First-principles data

compound & symmetry & method & magnitude of CQ(Ti) [MHz] & highest NQR transition frequency for Ti [MHz] & electric field gradient Vzz at Te [×10²¹ V/m²] & asymmetry parameter of the electric field gradient at Te & electric field gradient Vzz at Se [×10²¹ V/m²] & asymmetry parameter of the electric field gradient at Se \\
\hline
K2TiTeSe2 & Cmcm, #63 & r2SCAN+rVV10 & 14.0 & 2.83 & -2.06 & 0.54 & 4.25 & 0.99 \\